DFT results

- appearance of H⁺ from gaseous InH₂ under electron impact (co-products: InH + 2 e⁻): CCSD(T)//ωB97X-D3(BJ) (remark: not checked against measurements) Eth (thermochemical, 0 K) 14.96 eV
- the aqueous half-reaction [MoO(OH)2(H2O)3]⁺ + e⁻ ⇌ [Mo(OH)4(H2O)2]: PBE0-D3(BJ)/SMD//B3LYP-D4 with no outer waters and a literature proton hydration energy (remark: the same calculation in ωB97M-V/SMD missed its lab check; the method's mean absolute error on like measurements is 0.38 V) standard-state reduction potential referenced to SHE -0.42 V
- transition structure for formation of TaHF₄ and SiH₃SiH₂F via gas-phase ligand exchange of TaF₅ with Si₂H₆, on the singlet potential energy surface: ωB97X-D3(BJ) absolute frequency of the imaginary mode 268 cm^-1, length of the additional Ta-Si bond between the two reactants 3.06 Å, Mayer bond order for the additional inter-reactant Ta-Si bond 0.16, sum of Hirshfeld charges on the atoms of the first reactant -0.03 e
- amorphous Si3N4 with 4.3 F and 4.3 NH per nm², etch step (*N)3SiF + HCl(g) → (*N)2SiClF + *NH (HCl breaking the Si-N back bond), at the Si that starts bonded to F at 1.58, N at 1.73, N at 1.77 and N at 1.80 Å, whose 1.77 Å bond breaks, 1.16 nm² cell: r²SCAN+rVV10 (remark: one patch of a glass that a learned potential made; one site of one small amorphous model; the saddle covers only a later part of the step; the surface is metastable, as it has a lower form) change in outward dipole moment per cell from the initial surface to the transition state -0.49 e Å, Hirshfeld partial charge on the reacting nitrogen in the transition state -0.23 e, Hirshfeld partial charge on the reacting silicon in the transition state 0.52 e, Hirshfeld partial charge on the reacting chlorine in the transition state -0.35 e, Hirshfeld partial charge on the reacting hydrogen in the transition state 0.09 e
- breaking of the silicon-silicon bond in SiH₂(OH)-SiF₃ (a molecular model of silicon) by HF under aqueous conditions, 3 added explicit waters, c(etchant) = 1 mol/L, along the associative path: ωB97M-V/SMD//B3LYP-D4 (remark: this method missed its lab check) gas-phase electronic contribution to the activation free energy at 25 °C 38.4 kJ/mol, implicit solvation contribution to the free energy barrier at 25 °C -8.6 kJ/mol, ZPE part of the Gibbs barrier (25 °C) -2.1 kJ/mol, thermal enthalpy correction to ΔG‡ (excluding ZPE) at 25 °C -3.9 kJ/mol, −TΔS contribution to ΔG‡ at 25 °C 7.1 kJ/mol
- porous organosilicate glass (SiCOH) with two methyl groups to three Si (modelled as Si27C18O45H54), one H2O molecule, at one cell's lowest site, centred 2.77 Å from the nearest atom of the undisturbed glass, closest contact H to O 2.15 Å: rev-vdW-DF2 on r²SCAN+rVV10 geometries (remark: not checked against measurements; the glass is a bond-switching model) dissolution energy (referenced to the free gas, negative if favorable) -0.43 eV
- monoclinic ZrO₂(1̄11), hydroxylated (4.5 bridging OH per nm²), reaction O-H* + MoCl5 → O-MoCl4* + HCl at a full inhibitor layer of bis(dimethylamino)dimethylsilane (bound by SiMe2(NMe2)2 + H* → SiC4H12N* + C2H7N; 2.3 per nm²), less one molecule per cell,, at a gas pressure of 10 Pa, in a 1.33 nm² simulation cell: transition-state theory on rev-vdW-DF2//r²SCAN+rVV10 (remark: not checked against measurements; with estimated vibrations) log10 of the net rate per site in s⁻¹ at 250 °C, for this reaction in the absence of competing ones -1.6, log10 of the net rate per site in s⁻¹ at 400 °C, for this reaction in the absence of competing ones 1.8, log10 of the net rate per site in s⁻¹ at 550 °C, for this reaction in the absence of competing ones 3.7
- CH₃CHCH* → CH₂CHCH* + H* on the Si-terminated tetragonal MoSi₂(112) surface: r²SCAN+rVV10//rev-vdW-DF2 (remark: not checked against measurements) energy of reaction with all species adsorbed separately -0.49 eV
- perovskite SrTiO₃ supercell of 8 formula units with 1 Ti replaced by In and another 1 by Ta, lowest-energy configuration found, zero stress, space group Cm, pseudocubic axes with a ≤ b ≤ c: LDA (remark: the same calculation in PBEsol on the r2SCAN+rVV10 structure missed its lab check; functionals give different space groups) optical relative permittivity parallel to a 5.59, high-frequency relative permittivity ε∞ in the b direction 5.75, c-axis electronic dielectric constant 5.75
- bare (100) face of Si with tilted dimers in p(2×2) periodicity, one impact of a neutral 25 eV H atom, perpendicular incidence, nominal impact point 0.1 Å from the topmost Si, incidence axis 0.10 Å from Si in the top layer and 1.82 Å from Si 1.4 Å below that layer, Ts = 0 K: PBEsol molecular dynamics (remark: not checked against measurements; the pseudopotentials make the closest collision's repulsion too low; one trajectory, not a mean) number of the slab's bonds left broken (between the atoms that remain, after relaxing) 0.00
- indium gallium oxide (amorphous, 1 In per 1 Ga), In atom (with a share of the trapped electrons; neighbours O at 2.08, 2.14, 2.19 and 2.21 Å; nearest metal In at 2.93 Å; 2.53 Å from the defect) at interstitial H (charge -1; as a hydroxyl; nearest metals Ga at 2.3 Å, In at 2.5 Å, In at 2.7 Å, In at 2.7 Å and In at 2.9 Å): r2SCAN (remark: not checked against measurements; a learned potential made the glass; metals trap two of the electrons, and in HSE06 such forms are almost never as stable as charge +1; without the cell's charged background, about 0.2 eV higher per unit of positive charge; with the core hole its sign may differ) initial-state chemical shift of the In 1s binding energy from its mean in the defect-free film 0.13 eV, initial-state In 1s core-level binding energy shift relative to the same atom in the defect-free structure -0.09 eV
- bare Au(111), ordered monolayer of the carboxylic acid C19H38O2 (R-COOH → RCOO* + ½ H2, R = octadecyl), 5.49 molecules per nm², 2 per cell: rev-vdW-DF2 (remark: not checked against measurements; without the herringbone reconstruction) ΔE_rxn per molecule (vs uncoated surface + gas, negative if favourable) -1.25 eV, monolayer formation energy per unit area from the uncoated surface and the gas (negative if favourable) -6.8 eV/nm², bare-substrate work function 5.47 eV